cesium gold fluoride CsAuF4 (C2/m), Au-site Mg (Mg_{Au}) (site 2 of 2), 1/4 substitution; GGA-PBEsol (remark: doubtful: it relaxed to a cell whose proportions differ from the given one's by over 8%); net spin moment of the cell: 0.992 μB; largest spin moment on one atom: 0.141 μB
TiGe3O8 (P2/m), neutral Ti vacancy, 48-atom cell; r²SCAN (remark: doubtful: the moment doesn't fit the electron count, so bands are partly filled on this k-mesh); net spin moment of the cell: 3.889 μB; largest spin moment on one atom: 0.727 μB
2H-Se2W, W-site Ce (Ce_{W}), 1/8 substitution; r2SCAN+D3(BJ) (remark: doubtful: the moment doesn't fit the electron count, so bands are partly filled on this k-mesh); net spin moment of the cell: 1.858 μB; largest spin moment on one atom: 0.313 μB
γ-MnP4, Mn-site Ru (Ru_{Mn}) (site 2 of 2), 1/8 substitution; WC; net spin moment of the cell: 1 μB; largest spin moment on one atom: 0.683 μB
copper chromium oxide CuCr2O4 (I4_1/amd), Cu-site Ni (Ni_{Cu}), 1/4 substitution; r²SCAN (remark: doubtful: the run may have ended in a false, metastable or unconverged electronic or spin state); net spin moment of the cell: 23.14 μB
Ba3Ge2MnO8 (P-3m1), neutral Mn-on-Ge antisite (Mn_{Ge}), cell size N_atoms = 28; GGA-PBEsol; net spin moment of the cell: 13 μB; largest spin moment on one atom: 3.575 μB
manganese zinc titanium oxide MnZnTi2O6 (R3), neutral Zn-on-Ti antisite (Zn_{Ti}) (site 2 of 2), cell size N_atoms = 40; GGA-PBEsol; net spin moment of the cell: 18 μB; largest spin moment on one atom: 3.982 μB
Rb2AgCrCl6 (R-3), Br substituting for Cl, 1 in 18; mTASK; net spin moment of the cell: 9 μB; largest spin moment on one atom: 3.336 μB
ordered Sc0.375Ga0.125Al0.5N (Cm), Sc-site Sr (Sr_{Sc}) (site 1 of 3), 1/6 substitution; vdW-DF-cx; net spin moment of the cell: 0.997 μB; largest spin moment on one atom: 0.345 μB
K3LaF6 (C2/m), Ti substituting for La, 1 in 4; r²SCAN; net spin moment of the cell: 1 μB; largest spin moment on one atom: 0.767 μB
RuPt12Pd3 intermetallic (P4/mmm), Pt-site Co (Co_{Pt}) (site 3 of 5), 1/24 substitution; r²SCAN (remark: doubtful); net spin moment of the cell: 5.014 μB
Cs2I4Te (I4/mmm), neutral Cs monovacancy (V_{Cs}), cell size N_atoms = 28; GGA-PBEsol; net spin moment of the cell: 1 μB; largest spin moment on one atom: 0.106 μB